First-principles data

suspended 3-cation-layer-thick membrane cut parallel to the (110) plane of polar orthorhombic HfO$_{2}$ (Pmn2_1), hkl relative to a 3.4 Å × 5.1 Å × 3.8 Å cell, unpassivated
functional: r²SCAN+rVV10
remark: the same calculation in HSE06 missed its lab check; the k-mesh can miss a band edge
ionisation energy (from the bulk band edge, mean of both faces): 7.15 eV

free-standing (001) slab of polar orthorhombic (Pca21) Hf$_{0.5}$Zr$_{0.5}$O$_{2}$ with 6 cation layers, polar axis c, Hf and Zr in alternate planes, in-plane lattice relaxed, with areas as cut, with 1 × (OH⁻ added on the positive face and H⁺ added on the negative face) per 26 Å² cell
functional: one-shot HSE06 on r²SCAN+rVV10 orbitals and geometries
remark: this method missed its lab check; sensitive to the arrangement of H; the k-mesh can miss a band edge
ionisation energy (from the bulk band edge, polarization's positive face): 7.56 eV
ionisation energy (from the bulk band edge, polarization's negative face): 7.37 eV

a free-standing (111) film of 4 cation layers cut from polar orthorhombic (Pca21) ZrO2, polar axis c, with 1 × (F⁻ added on the positive face and O replaced by F on the negative face) per 46 Å² cell
functional: r²SCAN+rVV10
remark: the same calculation in HSE06 missed its lab check; the k-mesh can miss a band edge
ionisation energy (from the bulk band edge, polarization's positive face): 7.55 eV
ionisation energy (from the bulk band edge, polarization's negative face): 7.24 eV